DFT results

1. KNaLi2(SO4)2 [P212121, No. 19]: r²SCAN nearest-neighbour bond length d(S–O) 1.48 Å, nearest-neighbour bond length d(Li–O) 1.89 Å, nearest-neighbour bond length d(Na–O) 2.39 Å, nearest-neighbour bond length d(K–O) 2.69 Å
2. europium(II,III) sulfide (Eu3S4) [I-43d, No. 220]: r2SCAN+U Curie temperature (Tc) 260 K, mean-field critical temperature 297 K, Weiss constant θ 297 K, energy span of the magnon dispersion 29 meV [experimental value: Curie temperature 3.8 K, Curie-Weiss temperature 15 K (magnetic susceptibility)]
3. Sr8P5 [C2/m, No. 12]: r2SCAN+rVV10 density of states at the Fermi level 0.15 per eV per atom
4. low-temperature Ni3Sn2: r²SCAN average atomic basin volume of nickel from Bader analysis 12.6 Å3, average atomic basin volume of tin from Bader analysis 18.2 Å3
5. ordered Mg2Ge0.5Si0.5 [R-3m, No. 166]: r²SCAN EFG Vzz (Ge) 0.32 ×10²¹ V/m², electric field gradient asymmetry η at the germanium nucleus 0.00, Ge quadrupolar coupling constant CQ (absolute value) 1.52 MHz, highest nuclear quadrupole resonance frequency of germanium 0.253 MHz, EFG Vzz (Si) -0.13 ×10²¹ V/m², electric field gradient asymmetry η at the silicon nucleus 0.00
6. Sr5CaTe6 [C2/m, No. 12]: HSE06 calculated direct band gap 3.04 eV, calculated band gap including spin-orbit coupling 2.11 eV, calculated minimum direct band gap with spin-orbit coupling 2.83 eV
7. K2CeSi6O15 [C2/c, No. 15]: r²SCAN EFG Vzz (K) 1.18 ×10²¹ V/m², electric field gradient asymmetry η at the potassium nucleus 0.51, K quadrupolar coupling constant CQ (absolute value) 1.72 MHz, highest nuclear quadrupole resonance frequency of potassium 0.897 MHz, EFG Vzz (Ce) 8.30 ×10²¹ V/m², electric field gradient asymmetry η at the cerium nucleus 0.28
8. AcPd4Cd [F-43m, No. 216]: r²SCAN Cd 4d orbital occupancy per atom 9.9, occupied Cd 4d band centre relative to EF -8.90 eV
9. La2FeAgC [P4/mmm, No. 123]: r²SCAN Im ε_inter at ħω = 0.5 eV 54, Im ε_inter at ħω = 0.75 eV 36, Im ε_inter at ħω = 1 eV 23, Im ε_inter at ħω = 1.25 eV 17, Im ε_inter at ħω = 1.5 eV 16, Im ε_inter at ħω = 2 eV 16
10. Cd4SF6 [P42/nmc, No. 137]: r²SCAN mh (∥ ab) 2.6 m0, mh* (∥ c) 26 m0
11. Ca5Pt2Sn5 [C2/m]: r²SCAN formation energy from the elements -0.77 eV per atom
12. Tb2Pt9Ge3 [C2/c]: r²SCAN product of resistivity and electron mean free path along the least favourable axis 60.3 ×10⁻¹⁶ Ω m²